Simulation summary

- interfacial diffusion of Ge at the Rh(111)/α-quartz SiO$_2$(0001) coincidence interface with O termination, periodic interface cell with 13:4 surface cells, 13.9° between the lattices, SiO$_2$ strain -1.5% × -1.5%: DFT-PBEsol (remark: the same calculation in r2SCAN missed its lab check; an idealized interface; metastable, as the host can rebuild around the defect) energy of the Ge interstitial/interstitialcy relative to the lowest-energy Ge configuration there 0.71 eV
- a-In–Ga–Zn–O with cation ratio In:Ga:Zn = 2:3:1, O atom (bonded to 1 In and 2 Ga; 3.49 Å from the defect) at an O vacancy (charge +2; the missing O was bonded to 4 In; nearest metals In at 2.0 Å, In at 2.3 Å, In at 2.3 Å, In at 2.4 Å and Ga at 3.8 Å): LAK on r2SCAN geometries (remark: such values missed their lab check; a learned potential made the glass; includes a lasting rearrangement of the glass) C_Q (e²qQ/h) of ¹⁷O 4.96 MHz
- reaction Ru(C6H6)(tmm)* → Ru(CH2C(CH)CH2)(C6H6)* + H* on Ru(0001) precovered with 7.5 CO per nm², 1.59 nm² cell, tmm: trimethylenemethane: harmonic transition-state theory on RPBE//rev-vdW-DF2 (remark: may be too fast, as any rise to the separated fragments isn't counted; the reactant is unbound in this method, so this means little) 200 °C forward rate constant, log10(k/s⁻¹) 12.5, 300 °C forward rate constant, log10(k/s⁻¹) 12.6, 400 °C forward rate constant, log10(k/s⁻¹) 12.6
- Sc in place of one Cu atom in the top plane of the Cu(110) surface: rev-vdW-DF2 height h of Sc above the top atoms of the bare surface 0.38 Å, Sc displacement from the ideal lattice site 0.38 Å, Sc–Cu NN distance 2.64 Å, Bader charge of the scandium atom 1.34 e, maximum host-atom displacement 0.06 Å
- W replacing Al at the Σ = 3 (112)[1$\bar{1}$0] symmetrical tilt grain boundary in Cu3Au-type Al$_3$Sc, with 1.22 solute atoms per square nanometre: PBEsol + Landauer transport (remark: the same calculation in r2SCAN missed its lab check on pure metals' clean boundaries; may not be converged) increase in resistance-area product over the clean boundary 0.030 fΩ m², RA product 1.77 fΩ m², average electron reflection coefficient 49.9 %, Landauer conductance per unit cross-sectional area 0.2825 ×10¹⁵ S/m²
- hydroxylated rutile SnO2(110), with 4.7 terminal OH and 4.7 bridging OH per nm², ordered monolayer of the aminosilane C10H17NSi (O-H* + R-SiMe2(NMe2) → O-SiMe2R* + HNMe2, R = phenyl), molecular coverage 3.11 nm⁻², 2 per periodic cell: rev-vdW-DF2 (remark: this kind of calculation missed its lab check; sensitive to the slab's thickness; such changes were mostly too negative) work function change upon coating (vacuum level shift, no band bending) -0.35 eV
- Ga DB backed by three N atoms near the GaN(1$\bar{1}$00)/SiO$_2$ interface, 0.7 Å into the GaN from interface 1, total charge +1, reaction: Ga-H + H on an anion → bare Ga + H2: DFT (r2SCAN) (remark: one path at one site in one model; the H2 is bound to the site; not checked against measurements) relative IS energy (reference: neutral dangling bond alone + H$_2$ gas + hole at E$_v$ of GaN) -2.41 eV, E$_{saddle}$ w.r.t. isolated dangling bond (q = 0) + H$_2$(g) + hole at the GaN VB edge -2.20 eV
- unmodified HfO$_2$(001) in the monoclinic phase, ordered monolayer of the phosphonic acid C6H2F5O3P (R-PO(OH)2 → RPO3H* + H*, R = pentafluorophenyl, H* on a surface anion): r2SCAN+rVV10 on rev-vdW-DF2 geometries (remark: not checked against measurements; the surface may rebuild to a lower form; a small difference, which magnifies errors; at one density or more, protons moved, so the layer isn't quite the equation's product; at one density or more, includes a rearrangement of the surface) ΔE$_{rxn}$ per additional molecule for a coverage change from 2.53 to 3.79 nm⁻² (exothermic if negative) -3.1 eV
- gas-phase abstraction MoH2(EtCp)2 + H → MoH(EtCp)2 + H2: PW6B95-D3(BJ)//ωB97X-D3(BJ) (remark: the same calculation in ωB97M-V missed its lab check on transition metals' reaction enthalpies) ΔH$_{rxn}$ at 298 K -153.1 kJ mol⁻¹
- β-Si$_3$N$_4$(0001) (6.0 NH$_2$/nm², 6.0 NH/nm²), C atom (in a molecule with no bond to the surface; bonded to 3 H and C; one of 6 alike) of intact adsorbed 2,2,6,6-tetramethyl-3,5-heptanedione (enol), surface coverage 0.67 nm⁻²: PBEsol ΔSCF on r2SCAN+rVV10 geometries (remark: its lab check passed, but had no case like this) C 1s core ionization energy (relative to the vacuum level of the surface with no adsorbate, calibrated using one experimental peak) 289.17 eV
- Si–N bond cleavage by aqueous H$_2$PO$_4$⁻ in the silicon nitride cluster model Si(NH$_2$)$_2$(OH)-N(SiH$_3$)$_2$, associative pathway, 3 additional explicit waters, etchant concentration 1 mol/L: ωB97M-V/SMD//B3LYP-D4 (remark: this method missed its lab check) Gibbs energy change ΔG for forming the prereaction complex from the separated reactants at 25 °C 4.4 kJ mol⁻¹, free energy of the Si–O bond-forming transition state TS1 relative to the isolated reactants at 25 °C 34.4 kJ mol⁻¹, relative free energy ΔG of the adduct IM1 at 25 °C (separated reactants taken as zero) 29.9 kJ mol⁻¹, relative free energy of the second transition structure (H transfer) at 25 °C, with the sum of the isolated reactants set to zero 34.2 kJ mol⁻¹, relative Gibbs energy of the adduct INT2 (25 °C, separated reactants as zero) -13.6 kJ mol⁻¹, Gibbs free energy change at 25 °C from the isolated reactants to the third transition state (transfer of hydrogen) 13.2 kJ mol⁻¹
- hydroxylated hexagonal La2O3(0001), with 10.0 OH per nm², B atom (in B2H6; bonded to 3 H, and to O of the surface) of reacted B2H6 (rearranged), coverage 0.83 per nm²: HSE06 ΔSCF on r2SCAN+rVV10 geometries (remark: not checked against measurements; one of several forms of this termination; the surface is metastable, as it has a lower form; other products may be lower; a little less sure, as it converged slowly) B 1s core-level shift with respect to B bound to 4 H and another B in gaseous B$_2$H$_6$ -3.03 eV